Calculated properties

formula & symmetry & system & theory & remark & result \\
\hline
bixbyite In$_2$O$_3$ & - & Ge at the In position paired with Zn at the In position, charge +1, spin 1/2, on the In site with 6 O at a mean 2.18 Å and the In site with 6 O at a mean 2.19 Å, about C1 symmetry, nucleus: In with 6 O at 2.14 to 2.26 Å, 4.71 Å from the atom with the most spin & HSE06 & a lower, rearranged state exists; the isotropic part lacks core polarization & smallest-magnitude principal value of the ¹¹⁵In hyperfine tensor -94.4 MHz; ¹¹⁵In A-tensor principal component (middle in magnitude) -103 MHz; principal ¹¹⁵In hyperfine coupling constant of largest magnitude -104 MHz \\
wurtzite AlN & P6$_3$mc & Sc at the Al position paired with Y at the Al position, charge -1, spin 1/2, about C1 symmetry, nucleus: Al with 4 N at 1.86 to 1.93 Å, 3.04 Å from the atom with the most spin & r2SCAN on HSE06 geometries & the isotropic part lacks core polarization & isotropic hyperfine parameter a for ²⁷Al 14.8 MHz; ²⁷Al anisotropic hyperfine constant b (A∥ = a + 2b) 7.22 MHz \\
bare Ag(111) & - & ordered monolayer of the carboxylic acid C12H24O2 (R-COOH → RCOO* + ½ H2, R = undecyl), 4.63 molecules per nm², 1 per cell & rev-vdW-DF2 & this kind of calculation missed its lab check & monolayer thickness (top atom of the uncoated surface to top atom of the molecules, excluding H) 14.2 Å \\
amorphous In-Ga-Zn-O (In:Ga:Zn = 1:1:2) & - & O atom (bonded to 1 Ga and 2 Zn; 3.76 Å from the defect) at an O vacancy holding one H (charge -1; as H on metal; the missing O was bonded to 1 In, 1 Ga and 1 Zn; nearest metals Ga at 1.7 Å, In at 2.2 Å, Zn at 2.4 Å, Zn at 3.1 Å and Zn at 3.2 Å) & r2SCAN & such values missed their lab check; a learned potential made the glass; it may ionize in a larger cell; metals trap two of the electrons, and in HSE06 such forms are almost never as stable as charge +1 & oxygen-17 quadrupolar coupling C_Q 4.19 MHz; asymmetry parameter of the nuclear quadrupole interaction 0.38 \\
carbon-doped oxide (SiCOH) with one CH3 for every three Si (amorphous Si$_{30}$C$_{10}$O$_{55}$H$_{30}$ model) & - & reaction Si-CH3 + HBr → Si-Br + CH4 of one molecule with one Si-CH3 bond, at one 1.84 Å bond picked for a low product, with the attacked Si bonded to 3 O and 1 C, and the leaving C to 3 H and 1 Si at angles of 111°, 111° and 111° to the bond & r2SCAN on r2SCAN+rVV10 geometries & not checked against measurements; the glass is a bond-switching model & energy of the unreacted molecule adjacent to the bond vs. the isolated molecule and guest-free glass -0.22 eV \\
(0001) surface of β-Si$_3$N$_4$ with NH$_2$ and NH coverages of 6.0 and 6.0 nm⁻² & - & N atom (in Cl5H5HfN3Si2; bonded to 2 H and Hf; accepting an H bond from N) of the adsorbed product of the step Hf-N-H* + Si2Cl6 → Hf-N-Si(SiCl3)Cl2* + HCl (earlier: HfCl4 binds at N-H and loses Cl as HCl, then NH3 replaces the grafted group's Cl with NH2, releasing HCl (three times); SiCl3 = trichlorosilyl), coverage 0.67 per nm² & PBEsol ΔSCF on r2SCAN+rVV10 geometries & its lab check passed, but had no case like this; the product may have lower forms & E$_B$(N 1s) (adsorbate-free surface E$_{vac}$ = 0, calibrated to one experimental line) 401.33 eV; XPS chemical shift of N 1s from the substrate component 0.78 eV \\
uncovered (111) face of iridium & - & O atom (in CH2O; bonded to C, and to 2 Ir of the surface) of the adsorbed product of the step OMe* → H2C=O* + H* (earlier: OMe is adsorbed alone), coverage 0.98 per nm² & r2SCAN on r2SCAN+rVV10 geometries & the product may have lower forms & net Bader charge of the oxygen atom in the ground state -0.94 e; Bader charge of O with the core hole (hole charge included) -0.68 e; adsorbate's uptake of Bader electrons in response to core ionisation (overstates the charge transfer) 0.77 \\
amorphous Ga-Zn mixed oxide with a molar Ga-to-Zn ratio of 2:1 & - & Ga atom (with a share of the trapped electrons; neighbours O at 1.91, 1.95 and 2.05 Å; nearest metal Zn at 2.39 Å; 2.9 Å from the defect) at interstitial H (charge -1; as a hydroxyl; nearest metals Ga at 2.4 Å, Ga at 2.6 Å, Ga at 2.9 Å, Zn at 3.0 Å and Ga at 3.1 Å) & r2SCAN & a learned potential made the glass; metals trap two of the electrons & change in atomic-sphere s occupancy Δn$_s$ (same atom, with the defect minus without) 0.19 \\
zinc-blende InP & F$\bar{4}$3m & Na at the In position, net spin 1 μB at charge -1 and 0 μB at charge -2 & HISS & from an extrapolated curve; such barriers missed their lab check, and real ones can be far lower & Marcus activation energy for electron capture by the defect in charge state -1 0.29 eV; classical h⁺ capture barrier (CCD curve crossing, q$_{initial}$ = -2) 0.11 eV; Marcus activation energy for hole capture by the defect in charge state -2 0.08 eV \\
single W adatom on the Cu(111) surface whose outermost layer is one-quarter Si & - & - & transition-state theory on PBEsol with r2SCAN+rVV10's prefactor & not checked against measurements; functionals disagree on its spin; the added element's arrangement is assumed; the prefactor is assumed, and may be tenfold off & exchange frequency per pathway with a surface atom at 25 °C 8.2 s⁻¹; exchange frequency per pathway with a surface atom at 100 °C 2000 s⁻¹; exchange frequency per pathway with a surface atom at 250 °C 1e+06 s⁻¹; exchange frequency per pathway with a surface atom at 400 °C 3.4e+07 s⁻¹ \\
amorphous La$_2$Si$_2$O$_7$ network & - & reaction La-O + NH3 → La-NH2 + H-O of one molecule with one La-O bond, at one 2.64 Å bond picked as typical, with the attacked La bonded to 8 O, and the leaving O to 1 Si and 3 La at angles of 94°, 98° and 113° to the bond, with the molecule beside it, before it reacts & r2SCAN+rVV10 & a learned potential made the glass & attacked-La Bader charge 2.21 e; QTAIM charge of the leaving O atom -1.55 e; q$_{Bader}$(N of the molecule) -1.32 e; Bader charge q(H) of the transferred atom 0.46 e \\
Si(100)(2×1)-Br (one Br atop each dimer atom) with 5.1 F per nm² substituted for Br & - & reaction Br(surface) + HF(g) → F(surface) + HBr(g), 1.18 nm² cell & (RPA+rSE)@PBEsol//r2SCAN+rVV10 & r2SCAN+rVV10 missed its lab check on metals & mean differential reaction energy over the range from zero to this coverage -0.19 eV \\
an extra Mo atom in amorphous Ta3N5 & - & Fermi level at mid-gap & DD-PBE0 on r2SCAN geometries & not checked against measurements; a learned potential made the glass & energetically favored charge state 6 e \\
hydroxylated (001) face of anatase-phase TiO$_2$ bearing 4.7 terminal OH groups per square nanometer & - & O atom (in C11H19O2Ti; bonded to H and Ti, and to Ti of the surface) of the adsorbed product of the step O-Ti(C5Me5)(OMe)2* + H2O → O-Ti(C5Me5)(OH)(OMe)* + MeOH (earlier: Ti(C5Me5)(OMe)3 binds at O-H and loses OMe as MeOH), coverage 0.78 per nm² & HSE06 ΔSCF on r2SCAN+rVV10 geometries & not checked against measurements; the real surface's full reconstruction is left out; the product may have lower forms & ΔE$_B$(O 1s) relative to O bound to 2 H in H$_2$O(g) -2.26 eV \\
prereaction complex for the ligand exchange MoO$_2$Cl$_2$(g) + In(CH$_3$)$_3$(g) → MoO$_2$(CH$_3$)Cl(g) + In(CH$_3$)$_2$Cl(g) & - & singlet & PW6B95-D3(BJ)//ωB97X-D3(BJ) & not checked against measurements & H − H(separated reactants) at 298 K -26.0 kJ mol⁻¹ \\
a-SiO$_2$ bearing 4.1 Si–CH$_3$ groups per nm² & - & one impact of a neutral 25 eV Ar atom, incident along the normal, aimed at a point 0.1 Å from the middle of the widest gap between the top atoms, on a line that passes 1.83 Å from O 1.7 Å below the top and 1.53 Å from O 2.5 Å below the top, slab at 0 K, at the moment of the greatest force on the projectile & r2SCAN molecular dynamics & the total energy wasn't well conserved; one trajectory, not a mean; a learned potential made the glass & kinetic energy of the projectile 7.23 eV \\
amorphous In-Ga mixed oxide with a molar In-to-Ga ratio of 1:5 & - & Ga atom (bonded to 5 O; 3.82 Å from the defect) at an O vacancy holding one H (charge -1; as H on metal; the missing O was bonded to 1 In and 2 Ga; nearest metals Ga at 1.8 Å, In at 2.1 Å, Ga at 2.1 Å, Ga at 3.4 Å and Ga at 3.6 Å) & r2SCAN & such values missed their lab check; a learned potential made the glass; metals trap two of the electrons, and in HSE06 such forms are almost never as stable as charge +1 & ⁷¹Ga quadrupolar coupling constant C_Q -12.3 MHz; asymmetry parameter of the nuclear quadrupole interaction 0.22 \\
YAl$_3$N$_4$ & Cm & Pb at the Al position, an ordered alloy, on the 2a site with 4 N neighbours at a mean 1.96 Å & r2SCAN with HSE06 band edges & a charge may not be stable; this method missed its lab check & lowest stable net charge -2 e \\
otherwise H-terminated diamond(111) & - & reaction PH2* → PH* + H* (decomposition of an adsorbed fragment; the group's H moves to a surface C atom that is two bonds from its site) at two neighbouring top atoms (C-PH2 and bare C), 0.88 nm² cell & HSE06-D3(BJ)//r2SCAN+rVV10 & not checked against measurements & energy change of the reaction -0.84 eV \\
F on O's site in amorphous InGaZnO4 of low density (5.24 g/cm³) & - & at an O site originally bonded to Zn at 2.00 Å, In at 2.04 Å, In at 2.05 Å & DD-PBE0 & a learned potential made the glass; not checked against measurements; one site in one model & Fermi level, counted upwards from the conduction band minimum, at which the ion takes two electrons and parts into a neutral O vacancy and a distant ion (charge +1) -0.15 eV \\
Ge(100)-(2×1), with one H on each dimer atom & - & etch step (*Ge)GeBr3 + Br(g) → *Ge• + GeBr4(g) (Br• breaking the last Ge-Ge back bond; once the site has reacted with 2 HBr), 1.28 nm² cell & r2SCAN+rVV10 & its electronic state is in doubt; without the halogen atom's spin-orbit coupling & ΔZPE‡ (separated reactants → TS) 0.00 eV \\
4H-SiC & P63mc & Si on C's site next to vanadium (V, which isn't a vacancy) on Si's site, 4H polytype, charge 0, spin 1/2, on the quasi-cubic site of C and the quasi-cubic site of Si, about C1 symmetry, nucleus: V with 4 C at 1.90 to 2.40 Å and 2 Si at 2.28 to 2.61 Å, part of the defect and with the most spin & DD-PBE0 on HSE06 geometries & not checked against measurements & ⁵¹V quadrupolar coupling constant 3.74 MHz \\
saddle point of the gas-phase RuF5 + HN(CH3)2 → Ru(N(CH3)2)F4 + HF protolysis step & - & doublet path & ωB97X-D3(BJ) & spin-contaminated & absolute frequency of the imaginary mode 1408 cm⁻¹; Σq_Hirshfeld (atoms of reactant 1) -0.21 e; α minus β electron population on the first reactant's atoms 1.20 \\
monoclinic HfO$_2$($\bar{1}$11) hydroxylated to 2.3 bridged and 2.3 terminal OH groups/nm² & - & surface Hf atom (bonded to 6 O, and to N of the adsorbate; 1.5 Å below the adsorbate-free surface's top heavy atom) beside the adsorbed product of the step O-H* + O-Zr(C5H5)(NMe2)2* → (O)2Zr(C5H5)(NMe2)* + HNMe2 (earlier: ZrCp(NMe2)3 binds at O-H and loses NMe2 as HNMe2), coverage 0.76 per nm² & HSE06 ΔSCF on r2SCAN+rVV10 geometries & its lab check passed, but had no case like this; the product may have lower forms; less sure for a transition metal in a compound & XPS chemical shift of Hf 4f7/2 from the substrate component -0.11 eV \\